Simulation summary

A sulfur dopant on an oxygen site adjacent to a sulfur dopant on an oxygen site in monoclinic hafnia (charge -1, spin 1/2, on the O site with 3 Hf at a mean 2.08 Å and the O site with 3 Hf at a mean 2.08 Å, about C1 symmetry, nucleus: Hf with 5 O at 2.08 to 2.38 Å and 2 S at 2.41 to 2.45 Å, with the most spin) was studied in r²SCAN on HSE06 geometries (remark: hardly checked against measurements for such a metal; the orbital term is left out, and may be large; the isotropic part lacks core polarization), where its Hf-177 isotropic HFCC equals 39.1 MHz and its ¹⁷⁷Hf dipolar HFC A_dip (A∥ = A_iso + 2A_dip) equals 7.47 MHz.